Calculated properties

Crystal & Space group & Case & Theory & Remark & Magnetic moment [μB/atom] \\
\hline
TiMoAl4 & F222 & - & LDA & - & 0.00 \\
Cr1 Pt1 S4 & #10 & - & LAK & - & 0.43 \\
CuMnO3 & R-3 & - & PBE+U & - & 0.40 \\
B4 Mn1 Ta1 & #160 & - & r2SCAN & - & 0.34 \\
Fe2 Re1 Si1 & #225 & - & PBEsol & - & 0.65 \\
pyrophanite (MnTiO3) & R-3 & -1% uniaxial strain along [0001] & SCAN & - & 0.00 \\
B2 Mn1 Ta1 & #38 & +1.5% biaxial (010) strain at constant perpendicular cell length & r2SCAN & - & 0.57 \\
Co3 Cu1 & #12 & - & BLYP & - & 1.23 \\
Nd2 O4 Pt1 & #69 & - & PBEsol & - & 0.00 \\
Ba4AuVO6 & Cmcm & - & r2SCAN & - & 0.17 \\
Fe3 Ga1 & #225 & fixed Fe$_3$Si cell & PBE & - & 1.45 \\
Rb1 S1 Se1 Ti1 & #25 & - & PBE & - & 0.25 \\
Ba1 Fe2 O6 Pb1 & #123 & -2.4% biaxial (001) strain at constant perpendicular cell length & RPBE & - & 0.68 \\
RuCoPtCu & P4mm & - & WC & doubtful & 0.14 \\
Ba1 Cr1 Sb2 & #139 & +0.75% uniaxial strain parallel to [001] & PBE & - & 0.00 \\
Cr2PAs & Pmn21 & +3% uniaxial strain along [010] & PBEsol & - & 0.33 \\
spinel Co$_2$GeO$_4$ & - & - & r2SCAN & - & 0.86 \\
C1 Ga1 Si1 V1 & #156 & - & PBE & - & 0.12 \\
Ni1 P1 S3 & #12 & - & r2SCAN & not the ground state & 0.40 \\
MnFe2Co4Ni5 & Pmmm & at 12 GPa & PBEsol & - & 1.23 \\
Hf1 O6 Ru1 Sr2 & #87 & fixed Sr$_2$TiRuO$_6$ cell & PBEsol & - & 0.20 \\
Bi2 Fe1 La1 O6 & #146 & - & PBE0 & - & 0.50 \\
As1 Fe1 Mn1 O6 Sr1 & #146 & - & MS2 & - & 0.20 \\
Co8 Fe3 Pd1 & #10 & -2% equibiaxial strain in (010) & PBEsol & - & 1.71 \\